ferroelectric LN, $\mathrm{Ta_{Li}}$ center
functional: r2SCAN meta-GGA
remark: the spin is unsure
unpaired electrons (charge +4): 0.0
unpaired electrons (charge +3): 1
unpaired electrons (charge +2): 0.0

ferroelectric LiTaO3 (space group R3c), interstitial Na
functional: r2SCAN meta-GGA
remark: a lower state may be missing
unpaired electrons (charge 0): 1

diamond (carbon), $\mathrm{Mn_{i}}$ center
functional: r2SCAN meta-GGA
remark: a lower state may be missing
unpaired electrons (charge +1): 0.0
unpaired electrons (charge 0): 1
unpaired electrons (charge -1): 2
unpaired electrons (charge -2): 1
local moment on the Mn atom (charge 0, in its PAW sphere): 0.65 μB
local moment on the Mn atom (charge -1, in its PAW sphere): 1.17 μB

β-silicon nitride, $\mathrm{Mn_{Si}}$ center
functional: r2SCAN meta-GGA
unpaired electrons (charge +1): 2
unpaired electrons (charge 0): 3
unpaired electrons (charge -1): 4
unpaired electrons (charge -2): 5
local moment on the Mn atom (charge +1, in its PAW sphere): 1.85 μB
local moment on the Mn atom (charge 0, in its PAW sphere): 2.64 μB

B-niobia (space group #15), $\mathrm{Sn_{Nb}}$ center
functional: r2SCAN meta-GGA
unpaired electrons (charge +1): 0.0
unpaired electrons (charge 0): 1
unpaired electrons (charge -1): 0.0

ferroelectric orthorhombic zirconium oxide, $\mathrm{B_{Zr}}$ center
functional: r2SCAN meta-GGA
unpaired electrons (charge +3): 0.0
unpaired electrons (charge +2): 1
unpaired electrons (charge +1): 0.0
unpaired electrons (charge -1): 0.0
local moment on the B atom (charge +2, in its PAW sphere): -0.01 μB

ordered Hf$_{0.5}$Zr$_{0.5}$O$_2$ (space group #65), $\mathrm{W_{Hf}}$ center
functional: r2SCAN meta-GGA
remark: the spin is unsure
unpaired electrons (charge +2): 0.0
unpaired electrons (charge +1): 1
unpaired electrons (charge 0): 2
unpaired electrons (charge -1): 3
local moment on the W atom (charge +1, in its PAW sphere): 0.86 μB
local moment on the W atom (charge 0, in its PAW sphere): 1.66 μB

monoclinic As2Se3 (space group P21/c), interstitial Mo
functional: r2SCAN+rVV10
remark: the spin is unsure; a lower state may be missing
unpaired electrons (charge +3): 3
unpaired electrons (charge +2): 2
unpaired electrons (charge +1): 1
unpaired electrons (charge -1): 1
unpaired electrons (charge -2): 2
local moment on the Mo atom (charge +3, in its PAW sphere): 2.36 μB

anatase titania, $\mathrm{Au_{Ti}}$ center
functional: r2SCAN meta-GGA
remark: the spin is unsure
unpaired electrons (charge +1): 0.0
unpaired electrons (charge 0): 1
unpaired electrons (charge -1): 0.0
unpaired electrons (charge -3): 0.0
local moment on the Au atom (charge 0, in its PAW sphere): 0.40 μB

zincblende indium(III) arsenide (space group #216), $\mathrm{Ni_{In}}$ center
functional: r2SCAN+rVV10
unpaired electrons (charge -1): 2
local moment on the Ni atom (charge -1, in its PAW sphere): 1.17 μB

zincblende indium(III) antimonide (space group #216), $\mathrm{Ti_{In}}$ center
functional: r2SCAN+rVV10
unpaired electrons (charge +1): 0.0
unpaired electrons (charge 0): 1
local moment on the Ti atom (charge 0, in its PAW sphere): 0.95 μB

hawleyite (cadmium(II) sulfide), $\mathrm{Fe_{Cd}}$ center
functional: r2SCAN meta-GGA
unpaired electrons (charge +1): 5
unpaired electrons (charge 0): 4
local moment on the Fe atom (charge +1, in its PAW sphere): 3.76 μB
local moment on the Fe atom (charge 0, in its PAW sphere): 3.46 μB

Pb2ZrTiO6 (space group R3m), N on O's site, on the 9b site with 1 Zr + 1 Ti + 1 Pb neighbours at a mean 2.19 Å
functional: r2SCAN meta-GGA
unpaired electrons (charge +5): 0.0
unpaired electrons (charge +4): 1
unpaired electrons (charge -1): 0.0
local moment on the N atom (charge +4, in its PAW sphere): 0.35 μB

cubic yttrium(III) oxide (space group #206), $\mathrm{Si_{i}}$ center
functional: r2SCAN meta-GGA
remark: the spin is unsure; a lower state may be missing
unpaired electrons (charge +4): 0.0
unpaired electrons (charge +2): 0.0
unpaired electrons (charge 0): 0.0
unpaired electrons (charge -1): 1
unpaired electrons (charge -2): 0.0
local moment on the Si atom (charge -1, in its PAW sphere): 0.06 μB

zincblende aluminium phosphide (space group #216), $\mathrm{Fe_{Al}}$ center
functional: r2SCAN meta-GGA
unpaired electrons (charge 0): 5
unpaired electrons (charge -1): 4
local moment on the Fe atom (charge 0, in its PAW sphere): 3.61 μB
local moment on the Fe atom (charge -1, in its PAW sphere): 3.25 μB

tetragonal lead titanium oxide (space group #99), $\mathrm{Bi_{Pb}}$ center
functional: r2SCAN meta-GGA
unpaired electrons (charge +1): 0.0
unpaired electrons (charge 0): 1